Within DFT-PBEsol, the (10-10) surface of SiGe (R-3m) (4.6 Å film, hydrogen-capped) is found to have a VBM depth below vacuum of 5.03 eV.

Within HSE06@PBE, a 2D form of litharge (plumbous oxide) (3L) is found to have a VBM depth below vacuum of 4.88 eV.

Within HSE06@PBE, the (001) surface plane of ordered Ge0.5Si0.5O2 (C2, no. 5) (film thickness 19.0 Å) is found to have a VBM depth below vacuum of 9.70 eV.

Within PBE+D3(BJ), a 2D form of InGaSSe (R3m, no. 160) (4L) (remark: doubtful) is found to have a VBM depth below vacuum of 4.49 eV.

The (11-20) surface plane of RbTlSnF6 (P3m1, no. 156) (film thickness 9.3 Å) was studied in DFT-HSE06, where its VBM depth below vacuum equals 8.67 eV.

Within HSE06@PBE, a 2D form of YBiTe3 (R3m, no. 160) (1L nanosheet) (remark: doubtful) is found to have a VBM depth below vacuum of 6.36 eV.

Within DFT-PBEsol, the (100) surface of VNbO4 (Imm2) (3.9 Å film) is found to have a VBM depth below vacuum of 4.01 eV.

Within PBEsol+D3(BJ), the (0001) surface plane of rhombohedral lanthanum oxide fluoride (film thickness 20.1 Å) is found to have a VBM depth below vacuum of 5.62 eV.

A sheet of Sn4Se5S3 (Cm) (1 layer) was studied in DFT-PBE (remark: doubtful), where its VBM depth below vacuum equals 6.14 eV.

Within DFT-PBE, the (11-20) surface plane of Ga2CO (R3m, no. 160) (film thickness 4.9 Å) is found to have a VBM depth below vacuum of 4.94 eV.

The (010) surface plane of ordered Hf0.5Zr0.5O2 (P21/m, no. 11) (film thickness 5.4 Å) was studied in DFT-PBEsol, where its VBM depth below vacuum equals 5.18 eV.

The (11-20) surface plane of Hg2PBr (R3m, no. 160) (film thickness 8.6 Å) was studied in DFT-PBEsol, where its VBM depth below vacuum equals 5.31 eV.

Within DFT (LDA), a 2D form of ordered HfS0.5Se1.5 (Pm, no. 6) (1L nanosheet) is found to have a VBM depth below vacuum of 5.85 eV.

The (11-20) surface of InGaBAs3 (P3m1) (3.9 Å film) was studied in DFT-PBEsol, where its VBM depth below vacuum equals 5.41 eV.

Within WC, the (111) surface plane of K2PtCl6-type rubidium hexachlorotitanate(IV) (film thickness 17.7 Å) is found to have a VBM depth below vacuum of 6.52 eV.

Within PW91, the (001) surface plane of yttrium orthoniobate (P2/c, no. 13) (film thickness 13.1 Å) is found to have a VBM depth below vacuum of 7.24 eV.

The (110) surface plane of Li2ClF (P4/mmm, no. 123) (film thickness 16.5 Å) was studied in r²SCAN+D3(BJ), where its VBM depth below vacuum equals 7.94 eV.

Within DFT-r2SCAN, a 2D form of lead monosulfide is found to have a VBM depth below vacuum of 4.64 eV.

Within HSE06@PBE, the (11-20) surface plane of ordered Sr0.5Ca0.5F2 (R-3m, no. 166) (film thickness 4.0 Å) is found to have a VBM depth below vacuum of 8.93 eV.

Within DFT-PBE, the (11-20) surface plane of Li4CdP2 (R-3m, no. 166) (film thickness 4.4 Å) is found to have a VBM depth below vacuum of 3.80 eV.

Within DFT-r2SCAN, the (001) surface plane of aluminium orthophosphate (P21, no. 4) (film thickness 9.0 Å) is found to have a VBM depth below vacuum of 8.20 eV.

The (11-20) surface plane of ordered In0.5Ga0.5As (P3m1, no. 156) (film thickness 8.3 Å) was studied in DFT-r2SCAN, where its VBM depth below vacuum equals 5.36 eV.

The (010) surface plane of Mg2Be4P3N (Cm, no. 8) (film thickness 3.5 Å) was studied in HSE06@PBE, where its VBM depth below vacuum equals 5.80 eV.

Within DFT-PBEsol, the (100) surface plane of disilver selenide (Cmcm, no. 63) (film thickness 4.6 Å) is found to have a VBM depth below vacuum of 5.53 eV.